{"compound": "BaMg₄Si₂", "space_group": "P4₂/mnm", "method": "GGA-PBE", "formation enthalpy [eV per atom]": -0.23}
{"compound": "MgMn₂Ni₂Ge₂", "space_group": "P4̄m2", "method": "r²SCAN", "formation enthalpy [eV per atom]": -0.22}
{"compound": "Er₃Ni₂Ga₂Si₂", "space_group": "Amm2", "method": "r²SCAN", "formation enthalpy [eV per atom]": -0.75}
{"compound": "CeNb₂O₆", "space_group": "Pnma", "method": "r2SCAN+U", "formation enthalpy [eV per atom]": -3.28}
{"compound": "Tl4BiO2F3", "space_group": "P4/nmm", "method": "LDA", "formation enthalpy [eV per atom]": -1.47}
{"compound": "RhAsS", "space_group": "Pca2₁", "method": "r²SCAN", "formation enthalpy [eV per atom]": -0.74}
{"compound": "ordered FeSe₀.₅S₁.₅", "space_group": "Pc", "method": "r2SCAN+rVV10", "formation enthalpy [eV per atom]": -0.49}
{"compound": "Fe₂O₃", "space_group": "P3̄m1", "method": "r2SCAN+U", "formation enthalpy [eV per atom]": -1.65, "experiment": "Fe2O3 (α, R-3c): formation enthalpy = -821.3 kJ/mol, or -1.702 eV/atom (298 K)"}
{"compound": "AmRu2P2", "space_group": "I4/mmm", "method": "r²SCAN", "formation enthalpy [eV per atom]": -1.02}
{"compound": "Mn₂Fe₂Ge", "space_group": "I4/mmm", "method": "r²SCAN", "formation enthalpy [eV per atom]": 0.02}
{"compound": "AgCoMn₂Se₄", "space_group": "I4̄", "method": "r²SCAN", "formation enthalpy [eV per atom]": -0.55}
{"compound": "Ba2CdBi2", "space_group": "Ibam", "method": "GGA-PBEsol", "formation enthalpy [eV per atom]": -0.78}
{"compound": "Ba₂Sb", "space_group": "I4̄2d", "method": "r2SCAN+rVV10", "formation enthalpy [eV per atom]": -1.07}
{"compound": "Sr2MgH6", "space_group": "P-3m1", "system": "no spin", "method": "r²SCAN", "formation enthalpy [eV per atom]": -0.54}
{"compound": "LaBN₂", "space_group": "Cmce", "method": "GGA-PBE", "formation enthalpy [eV per atom]": -1.07}
{"compound": "BaCu₂ThTe₄", "space_group": "C2/m", "method": "HSEsol", "formation enthalpy [eV per atom]": -1.14}
{"compound": "Li₂ZnSiSe₄", "space_group": "Pc", "method": "HSEsol", "formation enthalpy [eV per atom]": -0.98}
{"compound": "Ti₂CCl₂ MXene", "method": "r2SCAN+rVV10", "formation enthalpy [eV per atom]": -1.66}
{"compound": "CaCdF₄", "space_group": "R3̄m", "method": "r²SCAN", "formation enthalpy [eV per atom]": -3.37}
{"compound": "Mg₂Ni₃GaO₈", "space_group": "R3m", "method": "r²SCAN", "formation enthalpy [eV per atom]": -1.80}
{"compound": "Ba₂CdP₂", "space_group": "Cmc2₁", "method": "GGA-PBE", "formation enthalpy [eV per atom]": -0.92}
{"compound": "NaMnP", "space_group": "P4/nmm", "method": "HSE06", "formation enthalpy [eV per atom]": -0.68}
{"compound": "Rb₂CoI₄", "space_group": "P2₁/m", "method": "r²SCAN", "formation enthalpy [eV per atom]": -1.14}
{"compound": "La₂BiO₃Br₃", "space_group": "Cmme", "method": "r²SCAN", "formation enthalpy [eV per atom]": -2.62}
{"compound": "CrMnAs", "space_group": "P4/nmm", "method": "GGA-PBE", "formation enthalpy [eV per atom]": -0.10}
{"compound": "Mn₂Ni₃Si", "space_group": "P6₃/mmc", "method": "r²SCAN", "formation enthalpy [eV per atom]": -0.44}
{"compound": "YScSe₃", "space_group": "Fddd", "method": "r2SCAN+rVV10", "formation enthalpy [eV per atom]": -2.06}
{"compound": "Ba₂TaMoO₆", "space_group": "Cmcm", "method": "r²SCAN", "formation enthalpy [eV per atom]": -2.98}
{"compound": "NaMn2AlO6", "space_group": "Cmcm", "method": "r2SCAN+rVV10", "formation enthalpy [eV per atom]": -2.40}
{"compound": "Mg₂IrH₇", "space_group": "Fm3̄m", "method": "r²SCAN", "formation enthalpy [eV per atom]": -0.22}
{"compound": "ScMoC₂", "space_group": "P6₃/mmc", "system": "spin-unpolarized", "method": "r²SCAN", "formation enthalpy [eV per atom]": -0.31}
{"compound": "ordered Rb₀.₅Li₀.₅FeO₂", "space_group": "Pma2", "method": "r²SCAN", "formation enthalpy [eV per atom]": -1.82}